Formula; Space group; Case; Theory; Remark; Result
Mg-La-Co compound MgLa2Co2; Immm, orthorhombic; (010)-oriented surface, 11.4 Å thick layer; rMS-RPBEl; -; DOS within ~0.2 eV of E_F 0.827 states/eV per atom
BaTa4O6; P4/mmm; -; HSE06; -; DOS within ~0.4 eV of E_F 0.141 states/eV per atom
Cd2Zn3Se2Te3; Cm; (010) surface, 4.3 Å film; r²SCAN; -; IP 5.74 eV
Au-Ag compound Au2Ag; Cmcm, orthorhombic; -; r²SCAN+D3(BJ); -; cell volume per atom 17.1 Å3/atom
CuHg2InS4 (copper mercury indium sulfide); Pmn2_1, orthorhombic; Pb_Cu, substituted fraction x = 1/4; optB88-vdW; doubtful: it includes the strain energy of another functional's geometry; substitution energy E_sub 0.75 eV
MgCdZnO3; C2/m; neutral Cd-on-Zn antisite, 36-atom cell, from the pure elements; HSE06; -; energy of formation 1.17 eV
KHBr2; P6_3/mmc, hexagonal; neutral V_H, 32-atom simulation cell; r²SCAN+D3(BJ); -; "net spin magnetisation per cell 1 μ_B; max. atomic spin moment m_s 0.416 μ_B"
Ir-Ga compound IrGa2; P-62m, hexagonal; (10-10)-oriented surface, 6.1 Å thick layer; r²SCAN; -; specific surface energy 1.40 J m-2
Ca-Ag-Cu-Ni compound CaAgCu2Ni2; Imm2, orthorhombic; -; LDA; -; cell volume per atom 13.5 Å3/atom
Sn2ZrF8 (tin zirconium fluoride); C2/m, monoclinic; Bi_Sn, substituted fraction x = 1/6; PBEsol; -; net spin magnetisation per cell 1 μ_B
PtTe2 (platinum telluride); P-3m1, trigonal; Hf_Pt, substituted fraction x = 1/9; r²SCAN; doubtful: it includes the strain energy of another functional's geometry; substitution energy E_sub -0.28 eV
Ba2RhAgN (barium rhodium silver nitride); P4/mmm, tetragonal; -; LAK; -; DOS within ~0.4 eV of E_F 0.422 states/eV per atom